{"formula": "gas-phase reaction HfCp2(OH)2 → HfCp2(OH) + OH", "xc": "r2SCAN-D4//PBE0-D3(BJ)", "remark": "not checked against measurements", "bond dissociation enthalpy at 298 K [kJ/mol]": 458.5}
{"formula": "ordered Hf0.5Zr0.5O2", "sg": "Pc, #7", "case": "iron at the hafnium position (FeHf), polar orthorhombic phase, Hf and Zr in alternate (001) planes, charge +2, spin 2, about C1 symmetry, nucleus: O with 1 Fe at 1.83 Å and 2 Zr at 2.14 to 2.22 Å, 1.83 Å from the atom with the most spin", "xc": "HSE06", "remark": "a lower, rearranged state exists; the ground state is unsure", "net p spin on the atom (in its PAW sphere) [electrons]": 0.001}
{"formula": "decomposition of surface-bound C2H4 to surface-bound CH2CH and H on Rh(111) with 4.0 coadsorbed C atoms per nm²", "case": "surface cell area 1.01 nm²", "xc": "rev-vdW-DF2", "C-H distance in the transition state (breaking bond) [Å]": 1.64, "magnitude of the transition state's imaginary frequency (rigid slab) [cm-1]": 737, "net Bader charge on the adsorbate in the transition state [e]": -0.10, "zero-point correction to the forward barrier [eV]": -0.17}
{"formula": "aqueous-phase conversion of [WO(OH)4(H2O)]⁻ to [WO(OH)5]²⁻ with release of H⁺", "xc": "ωB97M-V/SMD//B3LYP-D4 with no outer waters and a literature proton hydration energy", "remark": "this method missed its lab check; the method's mean absolute error on like measurements is 4.1 log units", "pKa at 25 °C": 15.6, "standard Gibbs energy of reaction at 25 °C [kJ/mol]": 89.1}
{"formula": "bare (110) face of RuAl", "case": "Ru atom (in C14H17Ru; bonded to 8 C, and to 2 Al and Ru of the surface) of reacted Ru(EtCp)2 (split into C14H17Ru (on Al and Ru) and H (on Ru)), adsorbed at an areal density of 1.00/nm²", "xc": "PBEsol ΔSCF on r2SCAN+rVV10 geometries", "remark": "its lab check passed, but had no case like this; other products may be lower; less sure for a transition metal in a compound", "core-level Ru 3d5/2 binding-energy shift (relative to the substrate's own line) [eV]": 1.28}
{"formula": "Re(0001) with its terrace covered by 1.0 F per nm²", "case": "etch step *ReF5 + *F → ReF6(g) (the Re is an adatom, and takes F from the terrace), 1.05 nm² surface cell", "xc": "RPBE//r2SCAN+rVV10", "remark": "not checked against measurements; a higher saddle may lie on the way", "activation barrier [eV]": 1.10, "reverse barrier (from the adsorbed products) [eV]": -0.02}
{"formula": "zincblende CSi", "case": "boron interstitial (B(i))", "xc": "DD-RSH-CAM", "remark": "a lower state may be missing; a charge may not be stable; this method missed its lab check on levels", "emission width at 300 K (hole capture at charge +2) [eV]": 0.57}
{"formula": "p(2×2)-O/Ir(111) (0.25 ML, fcc hollow)", "case": "surface Ir atom (bonded to 9 Ir, and to F of the adsorbate; 1.2 Å below the adsorbate-free surface's top heavy atom) beside reacted CF (split into CO (with O from the slab, on Ir) and F (on Ir)), adsorbed at an areal density of 0.98/nm²", "xc": "PBEsol ΔSCF on r2SCAN+rVV10 geometries", "remark": "its lab check passed, but had no case like this; other products may be lower", "core-level Ir 4f7/2 binding energy (from the Fermi level, calibrated to one measured line) [eV]": 61.03, "core-level Ir 4f7/2 binding-energy shift (relative to the substrate's own line) [eV]": 0.22}
{"formula": "Cl adatom on a bare rutile-GeO2(110) slab", "case": "areal density of adsorbates: 0.93 nm⁻²", "xc": "r2SCAN+rVV10", "remark": "not checked against measurements; depends on the slab's thickness", "adsorption energy (negative if bound) [eV]": -1.21, "adsorption energy (against half a free Cl2 molecule) [eV]": 0.10}
{"formula": "Mo", "sg": "Im-3m, #229", "case": "suspended (100)-oriented film, 3.94 nm in thickness,, 25-atomic-layer film with current flowing along [001] at 300 K", "xc": "r2SCAN", "remark": "not checked against measurements", "ballistic conductance per width (Fermi level shifted by -0.2 eV) [G₀/nm]": 41.1, "ballistic conductance per width (Fermi level shifted by -0.1 eV) [G₀/nm]": 42.4, "ballistic conductance per width (Fermi level shifted by +0.1 eV) [G₀/nm]": 41.2, "ballistic conductance per width (Fermi level shifted by +0.2 eV) [G₀/nm]": 43.6}
{"formula": "the Pd adatom on Pd-terminated Fe2P-type Pd2Si(11-20)", "case": "ideal cut, lowest-energy termination", "xc": "RPBE + transition-state theory with r2SCAN vibrations", "remark": "the same calculation in r2SCAN missed its lab check on pure metals' adatoms; the vibrations may not be converged with the k-points; a lower path may exist; this ideal face wouldn't be stable in equilibrium; the crystal distorts easily, so it may depend on the cell; may be far off, as the crystal is nearly unstable; an unusually small prefactor, for which the harmonic approximation is untested", "log10 of the defect's own diffusion coefficient in cm²/s at 300 °C (across [001])": -12.6}
{"formula": "the gas-phase dissociation IMe → C4H5N2 (SMILES C[N+]1=[C-][N]C=C1) + CH3", "case": "parent molecule: 1,3-dimethylimidazol-2-ylidene", "xc": "r2SCAN-D4//ωB97X-D3(BJ)", "remark": "not checked against measurements", "bond dissociation energy at 0 K [eV]": 2.86}
{"formula": "reaction MnH(CO)(g) + e⁻ → MnH⁺(g) + CO(g) + 2e⁻", "xc": "B2GP-PLYP-D3(BJ)//ωB97X-D3(BJ)", "remark": "not checked against measurements; spin-contaminated", "thermochemical threshold energy at 0 K [eV]": 7.43}
{"formula": "bare (100) face of TiN", "case": "reaction [C2H5O]* + Hf(NMe2)4 → NMe2* + [C2H5O]Hf(NMe2)3 (Hf(NMe2)4 = tetrakis(dimethylamido)hafnium) at a full inhibitor layer of ethanol (bound by EtOH → C2H5O* + ½ H2; 6.7 per nm²), less one molecule per cell,, 1.78 nm² supercell", "xc": "r2SCAN+rVV10", "remark": "not checked against measurements", "transition-state energy (relative to the separated reactants) [eV]": 1.54, "activation barrier (from the adsorbed state) [eV]": 2.28}
{"formula": "Hf0.5Zr0.5O2 (polar orthorhombic, Pca2_1) co-doped with Gd on 6.25% and Ga on 6.25% of cation sites, with charge-compensating vacancies on 3.12% of the O sublattice", "case": "zero stress, one Hf14Zr14Gd2Ga2O62 special quasirandom structure (SQS)", "xc": "r2SCAN", "remark": "not checked against measurements; 4f levels left out", "calculated band gap (counting any defect levels) [eV]": 4.25}
{"formula": "fluorine-covered α-cristobalite SiO2(101) at 4.9 F atoms/nm²", "case": "etch step (*O)3SiF + CF4(g) → (*O)2SiF2 + *OCF3 (CF4 breaking the Si-O back bond), 1.63 nm² surface cell", "xc": "HSE06-D3(BJ)//r2SCAN+rVV10", "remark": "not checked against measurements", "adsorption energy before reaction (negative if bound) [eV]": -0.14, "reaction energy (from the separated reactants to the product) [eV]": 0.64}
{"formula": "non-crystalline In-Ga oxide of metal composition In:Ga = 1:2", "case": "O atom (bonded to 2 In and 2 Ga; 2.22 Å from the defect) at an O vacancy (charge +2; the missing O was bonded to 2 In and 1 Ga; nearest metals Ga at 2.1 Å, In at 2.4 Å, In at 2.7 Å, Ga at 3.0 Å and Ga at 3.4 Å)", "xc": "r2SCAN", "remark": "such values missed their lab check; a learned potential made the glass", "quadrupole coupling C_Q of ¹⁷O [MHz]": 2.10, "field-gradient asymmetry η": 0.84}
{"formula": "the gas-phase ion-pair formation e⁻ + AgCl(N2) → Ag(N2)⁺ + Cl⁻ + e⁻", "xc": "r2SCAN-D4//ωB97X-D3(BJ)", "remark": "not checked against measurements", "thermochemical threshold energy at 0 K [eV]": 7.38}
{"formula": "clean (110) surface of niobium", "case": "surface Nb atom (bonded to 10 Nb; level with the surface's top heavy atom; one of 16 alike)", "xc": "r2SCAN+rVV10", "shortest bond length Nb-Nb [Å]": 2.78, "longest bond length Nb-Nb [Å]": 3.29}
{"formula": "single Ni adatom on a free monolayer of MoS2, with one top S in 16 missing", "case": "unreacted adsorbed state", "xc": "rev-vdW-DF2", "remark": "the same calculation in r2SCAN+rVV10 missed its lab check; the program warned about an electronic state", "binding energy against the free atom (positive if bound) [eV]": 4.41}
{"formula": "the gas-phase reaction [AlMe2(NMe2)]2 → 2 AlMe2(NMe2)", "xc": "r2SCAN-D4//PBE0-D3(BJ)", "remark": "not checked against measurements", "dissociation enthalpy at 298 K [kJ/mol]": 227.8}
{"formula": "Si0.5Ge0.5(100)-(2×1), with one Cl on each dimer atom", "case": "etch step (*Ge)SiCl3 → *GeCl + SiCl2(g) (SiCl2 leaving; once the site has reacted with 2 Cl2), at the Si that starts bonded to Cl at 2.07, Cl at 2.07, Cl at 2.08, Cl at 2.69 and Ge at 2.55 Å, whose 2.07 Å bond breaks, whose 2.55 Å bond breaks, 1.22 nm² cell", "xc": "transition-state theory on rev-vdW-DF2//r2SCAN+rVV10", "remark": "r2SCAN+rVV10 missed its lab check on barriers; includes the strain of a crowded layer; one random arrangement of the alloy", "log10 of the rate constant of crossing the barrier in s⁻¹ (25 °C)": -2.7, "log10 of the rate constant of crossing the barrier in s⁻¹ (250 °C)": 4.2, "log10 of the rate constant of crossing the barrier in s⁻¹ (600 °C)": 7.9}
{"formula": "Ge(110) with H termination away from the reaction site", "case": "reaction Si4H10(g) → Si2H5* + Si2H5* (dissociative adsorption) at two bonded surface atoms (bare Ge and bare Ge), 1.36 nm² surface cell", "xc": "HSE06-D3(BJ)//r2SCAN+rVV10 with a ωB97M-V cluster correction", "remark": "r2SCAN+rVV10 missed its lab check on barriers", "activation barrier (from the adsorbed state) [eV]": 1.04, "transition-state energy (relative to the separated reactants) [eV]": 0.24, "reverse barrier [eV]": 2.59, "overall barrier (largest rise from any state to a later one) [eV]": 1.04}
{"formula": "HCl on the AlN(0001) surface with 3/4 ML OH and 1/4 ML H2O on the top Al atoms", "case": "adsorbed without dissociation, 1.00/nm²", "xc": "ωB97M-V//r2SCAN+rVV10", "remark": "not checked against measurements; the slab has an unscreened polarization field; the surface is metastable, as it has a lower form; at best metastable, as a reacted form is lower in r2SCAN+rVV10", "adsorption energy (negative if bound) [eV]": -0.17}